First-principles data

| crystal | symmetry | system | method | remark | mean electron mass [electron masses] |
|---|---|---|---|---|---|
| C6H18Si2S | C2/c | - | r²SCAN+rVV10 | - | 0.52 |
| BeHg3S4 | P-43m | - | rSCAN | - | 0.12 |
| AgAlPbS4 | C2 | - | rSCAN | - | 0.27 |
| ordered Mg0.5Zn0.5GaAlO4 | Imm2 | -1.5% biaxial strain in the (001) plane, other dimensions held | DFT (r2SCAN) | - | 0.33 |
| Sr3Hf2S7 | I4/mmm | - | DFT (PBEsol) | - | 0.22 |
| B4SbAsP2 | Pm | +4.5% shear strain between [010] and [001] | hybrid DFT (HSE06) | - | 0.30 |
| α-BaZrP2O8 | - | - | DFT (PBEsol) | doubtful | 1.55 |
| ZrPtS4 | P2/m | +2% biaxial strain in the (100) plane, other dimensions held | r²SCAN+D3(BJ) | - | 0.47 |
| C10H6Te2 | P-1 | - | HSE06+D3 | - | 1.75 |
| FeNb2S6 | Cm | +1.6% uniaxial strain along [010] | r²SCAN+rVV10 | doubtful | 0.53 |
| AgGeSeF | P4/nmm | - | TM | doubtful: the cell isn't fully relaxed | 0.32 |
| YHCl2 | P63/mmc | +1% uniaxial strain along [1-100] | rVV10 | - | 0.81 |
| pavonite (AgBi3S5) | - | +3% biaxial strain in the (100) plane, other dimensions held | DFT (PBEsol) | - | 0.31 |
| InAsO4 | P21/c | - | DFT (PBEsol) | - | 0.20 |
| C9H11ClN2O | P-1 | at 0.5 GPa | HISS | doubtful | 4.41 |
| Sr3SiN3 | R-3 | - | DFT (r2SCAN) | doubtful: the gap is so narrow that the bands may be inverted | 1.49 |
| CaPb2SnTe3S | Pm | - | DFT (r2SCAN) | - | 0.31 |
| CdSbO2F | P21/m | -2% uniaxial strain along [010] | HSE06+D3 | - | 1.10 |
| Pb7Se6Te | R3m | - | DFT (r2SCAN) | - | 0.43 |
| LiLuS2 | R-3m | -1.5% biaxial strain in the (0001) plane | hybrid DFT (HSE06) | - | 0.41 |
| Cd5ZnS3Se3 | P3m1 | -2.25% biaxial strain in the (10-10) plane, other dimensions held | TPSS | - | 0.12 |
| Ba2C3 | Pnnm | - | DFT (LDA) | - | 0.86 |
| PbCd4Se5 | Imm2 | -3% uniaxial strain along [001] | TM | - | 0.65 |
| Y2Se3 | P-3m1 | - | DFT (PBEsol) | - | 0.38 |
| ordered SrHf0.5Ti0.5O3 | I4/m | +4.5% shear strain between [001] and [110] | DFT (r2SCAN) | - | 0.79 |
| Ge2H4O2SSe | Pc | at 1 GPa | HSE06+D3 | - | 0.66 |
| ordered ZnSn0.5Si0.5O3 | R3 | - | DFT (LDA) | - | 0.25 |
| C26H8I2F14N2O4 | P-1 | - | DFT (LDA) | doubtful | 1.20 |
| CdMn2O4 | Imma | - | r²SCAN+rVV10 | doubtful | 0.68 |
| Sr2GeO4 | Ama2 | - | DFT (PBEsol) | - | 0.38 |
| CF4 | Cmc21 | at 1 GPa | PBEsol+D3 | - | 1.73 |
| C6H6Se6 | P21/c | - | optPBE-vdW | - | 2.03 |